Calculated properties

Formula; Symmetry; System; Method; Remark; Result
LaSc2O4; I41/amd; Mo substituting for Sc, 1 in 8; r2SCAN; -; substitution energy 3.76 eV
Sn4Ge3Si3; Imm2; substitutional As on the Sn site (As_Sn) (site 2 of 4), 25% As; BLYP; -; mean density of states in a window of roughly ±0.4 eV centred on EF 0.223 states/eV per atom
Mg2Sc6C; Fm-3m; neutral Mg monovacancy (V_Mg), 36-atom cell, from the pure elements; r2SCAN; -; energy of formation 2.41 eV
MgZn2WN4; I-42m; -; PBEsol; -; bulk elastic modulus 149 GPa
LiCNS(010) slab; Pnma; 7.3 Å film; N12-SX; doubtful: the cells may differ in a second way, such as a distortion that only some of them made, so their differences needn't come from the stated change; IP 7.07 eV
NbVO5(010) slab; P21/m; 3.7 Å film; HSE06; -; IP 8.10 eV
Ta2Ti3WMo10; Pmmm; -; MACE-MPA-0 (machine-learned potential); -; average volume per atom 16.1 Å³/atom
MgAl2GeN4; Amm2; -; HSE06; -; median optical transition energy 9.523 eV
Ba2Sr7; P-31m; neutral Sr monovacancy (V_Sr) (next to 6 Ba and 6 Sr), 27-atom cell, Sr-rich; PBEsol; doubtful; energy of formation 0.90 eV
Sc2HfNbGe2; P-4m2; -; MACE-MPA-0 (machine-learned potential); -; average volume per atom 19.7 Å³/atom
AuAlClBr3; P1; -; HSE06+D3; -; average volume per atom 33.9 Å³/atom
Rh2Ni3; -; (001)-cut slab, about 13 Å thick ({110} on the underlying cubic axes), with Cu for the outermost Ni; PBEsol; -; magnetization M 0.25 μB/atom
MgCu2SnSe4; P-42m; -; MACE-MPA-0 (machine-learned potential); -; bulk elastic modulus 51 GPa
Y2ScAlN4(010) slab; C2/m; 4.9 Å film; HSEsol; -; calculated electronic band gap 1.35 eV
magnesium cyanamide (MgCN2); R-3m; (11-20) surface, 4.9 Å film; BLYP; doubtful: it includes the strain energy of another functional's geometry; surface energy per unit area 0.57 J m⁻²
CsGdMnSe3; Cmcm; -; PBEsol; not the ground state; largest local magnetic moment (spin contribution) 7.019 Bohr magnetons
Rh2In9; P21/c; Co substituting for Rh, 1 in 8; PET-OMat-S (machine-learned potential); -; substitution energy 1.21 eV
Zr5NbC5; C2/m; substitutional Na on the Zr site (Na_Zr) (site 1 of 3), 1 in 15; PBEsol; doubtful: it relaxed to a cell whose proportions differ from the given one's by over 8%; substitution energy 3.87 eV
Pt5Ge2(001) slab; C2/c; 11.1 Å film; HSE06; -; electron work function 4.82 eV
La4Zn3Ga(11-20) slab; R-3m; 5.2 Å film; HSE06; doubtful: it includes the strain energy of another functional's geometry; surface energy per unit area 0.87 J m⁻²
Sr8PtBi5; I-4; -; r²SCAN+SOC; -; mean density of states in a window of roughly ±0.4 eV centred on EF 0.384 states/eV per atom
bismuth orthosilicate (Bi4Si3O12); I-43d; substitutional vanadium on the Bi site, 1 in 8; HSE06; -; "calculated electronic gap between occupied and empty levels 3.256 eV; M_tot per cell 2 Bohr magnetons; largest local magnetic moment (spin contribution) 1.862 Bohr magnetons"
MgCdTaPd9; I4/mmm; -; r2SCAN; -; heat of formation -0.46 eV atom⁻¹
Mg2ZnO3; P-3m1; neutral H at an interstitial site (H_i), 24-atom cell; LDA; -; "calculated largest eigenvalue gap in the neighborhood of the Fermi level 2.415 eV; calculated electronic gap between occupied and empty levels 0.000 eV"
Gd3CoAlS7; P63; neutral Co antisite on the Gd site (Co_Gd), 24-atom cell; PBEsol+SOC; doubtful; "M_tot per cell 36.76 Bohr magnetons; largest local magnetic moment (spin contribution) 6.731 Bohr magnetons; magnitude of the largest atomic orbital magnetic moment 0.089 Bohr magnetons"
Zr3InC(110) slab; C2/m; 8.4 Å film; r²SCAN+SOC; -; mean density of states in a window of roughly ±0.2 eV centred on EF 0.752 states/eV per atom
Ba2PtSi(11-20) slab; R3m; 8.6 Å film; HSE06; doubtful: it includes the strain energy of another functional's geometry; surface energy per unit area 0.53 J m⁻²
Fr2TeCl6; Fm-3m; -; r2SCAN; -; calculated electronic band gap 2.96 eV
PtAu4Ag; Cmc21; (010) surface, 14.8 Å film; HSE06; doubtful: the cells may differ in a second way, such as a distortion that only some of them made, so their differences needn't come from the stated change; mean density of states in a window of roughly ±0.2 eV centred on EF 0.291 states/eV per atom
AuCuInSn3; P3m1; -; BEEF-vdW; -; mean density of states in a window of roughly ±0.4 eV centred on EF 0.394 states/eV per atom
Y3PtAl3Ge2; P-62m; neutral O at an interstitial site (O_i), 27-atom cell, from the pure elements; r2SCAN; -; energy of formation -3.22 eV
BiInSb2Se6; Cm; -; HSE06+D3; doubtful; hole conductivity effective mass (directional harmonic mean) 0.712 m₀